Computed values

Q: What does r²SCAN+U+rVV10 give for MnTcOBr4 (#10)?
A: The calculated band gap is 0.00 eV.

Q: What does r²SCAN+D4 give for LiAgTe2F10 (C2/c)?
A: The calculated band gap is 4.23 eV.

Q: What does r²SCAN give for NiSb2 (nickel antimonide) (#140)?
A: The calculated band gap is 0.00 eV.

Task: estimate the r²SCAN result for LiCuPt2O6 (lithium copper platinum oxide) (#8).
Answer: calculated band gap 0.27 eV

Q: What does GGA-PBE give for intermetallic CoPt2Be (#123)?
A: The calculated band gap is 0.00 eV.

Task: estimate the r²SCAN result for Be2(BO3)Cl (R-3c).
Answer: calculated band gap 6.54 eV

Task: estimate the GW (G₀W₀@HSE06) result for Y2Te2S (#166) (start: HSE06).
Answer: calculated band gap 1.55 eV

Task: estimate the r²SCAN+rVV10 result for YAcF6 (yttrium actinium fluoride) (#11).
Answer: calculated band gap 8.26 eV

Task: estimate the r²SCAN result for Ca4Gd3At17 (#8).
Answer: calculated band gap 1.53 eV

Task: estimate the HSE06 result for Li2MnF5 (lithium manganese fluoride) (#15).
Answer: calculated band gap 4.23 eV

Task: estimate the r²SCAN+rVV10 result for Cr4C2SCl2 (P63/mmc).
Answer: calculated band gap 0.84 eV

Q: What does GGA-PBE give for HfNi3B4 (hafnium nickel boride) (#176)?
A: The calculated band gap is 0.00 eV.

Q: What does GGA-PBE give for Nb5C4 (niobium carbide) (#164) (without spin polarization)?
A: The calculated band gap is 0.00 eV.

Q: What does r²SCAN give for intermetallic Mg4Pd5 (#139)?
A: The calculated band gap is 0.00 eV.

Task: estimate the r²SCAN+rVV10 result for Cs2Se2 (cesium selenide) (#189).
Answer: calculated band gap 1.21 eV

Q: What does GGA-PBE give for intermetallic Sc2HfPt5 (#123)?
A: The calculated band gap is 0.00 eV.

Q: What does GW (G₀W₀@r²SCAN) give for Na2S (sodium sulfide) (#25) (start: r²SCAN)?
A: The calculated band gap is 3.23 eV.

Q: What does HSE06 give for hexagonal Na3Sb?
A: The calculated band gap is 1.00 eV.
Measurements on it find a band gap of 1.1 eV (hexagonal, n-type photocathode).

Q: What does HSE06 give for ordered Ba0.5Sr0.5ZrO3 (#121)?
A: The calculated band gap is 5.05 eV.

Q: What does HSE06 give for Ra3TiS5 (radium titanium sulfide) (#140)?
A: The calculated band gap is 2.44 eV.

Q: What does HSE06 give for TlBeCl3 (thallium beryllium chloride) (#62)?
A: The calculated band gap is 3.50 eV.

Task: estimate the HSE06 result for Li3AsSe3 (#161).
Answer: calculated band gap 2.48 eV

Q: What does HSE06 give for Ba2ZrGeO6 (Fm-3m)?
A: The calculated band gap is 5.68 eV.

Q: What does HSE06 give for NaNbSe2 (sodium niobium selenide) (#194)?
A: The calculated band gap is 0.98 eV.

Q: What does r²SCAN give for CsSrF3 (Pm-3m)?
A: The calculated band gap is 7.18 eV.

Task: estimate the HSE06 result for Rb4CdAs2 (rubidium cadmium arsenide) (#166).
Answer: calculated band gap 1.14 eV

Task: estimate the HSE06 result for ZnMn2O3 (zinc manganese oxide) (#164).
Answer: calculated band gap 2.41 eV

Task: estimate the HSE06 result for Re3S2Br5 (#146).
Answer: calculated band gap 2.87 eV

Task: estimate the HSE06 result for AgSbSe2 (Fd-3m).
Answer: calculated band gap 0.54 eV
Measurements on AgSbSe2 (Fm-3m) find a band gap of 0.58 eV (298 K).

Task: estimate the HSE06 result for CsRbNaSb (cesium rubidium sodium antimonide) (#216).
Answer: calculated band gap 1.47 eV

Q: What does r²SCAN+rVV10 give for Cs2NiTe2 (cesium nickel telluride) (#71)?
A: The calculated band gap is 0.75 eV.

Task: estimate the r²SCAN+U result for Na2Ba2V3F12 (sodium barium vanadium fluoride) (#147).
Answer: calculated band gap 2.79 eV